Simulation summary

According to SevenNet-0 (machine-learned potential), a (11-20)-oriented LaY<sub>3</sub>O<sub>6</sub> surface [P3m1] (t<sub>film</sub> = 7.4 Å) has an E<sub>surf</sub> of 1.09 J m-2.

At the DFT (PBE) level, a (11-20)-oriented VNbCN surface [P3m1] (t<sub>film</sub> = 5.8 Å) shows an E<sub>surf</sub> of 2.53 J m-2.

According to optB88-vdW, the (010) surface of Ta2VC3 [Immm] (8.7 Å film) (remark: doubtful: it includes the strain energy of another functional's geometry) has an E<sub>surf</sub> of 1.63 J m-2.

At the r2SCAN meta-GGA level, a (0001)-oriented Li<sub>2</sub>AgP surface [P6<sub>3</sub>/mmc] (t<sub>film</sub> = 3.8 Å) (remark: doubtful: it includes the strain energy of another functional's geometry) shows an E<sub>surf</sub> of 0.52 J m-2.

According to SevenNet-0 (machine-learned potential), the (11-20) surface of MoRu [P-6m2] (6.9 Å film) has an E<sub>surf</sub> of 3.05 J m-2.

At the PET-OMat-S (machine-learned potential) level, a (0 0 1)-oriented MnNi<sub>2</sub>Ge<sub>2</sub> surface [Cmcm] (t<sub>film</sub> = 14.9 Å) shows an E<sub>surf</sub> of 0.83 J m-2.

According to PET-OMat-S (machine-learned potential), the (010) surface of GeSi2N4 [P21/m] (7.4 Å film) has an E<sub>surf</sub> of 2.41 J m-2.

According to PET-MAD-S 1.6 (machine-learned potential), a (1 0 0)-oriented HfTi<sub>2</sub> surface [C2/m] (t<sub>film</sub> = 4.8 Å) has an E<sub>surf</sub> of 1.83 J m-2.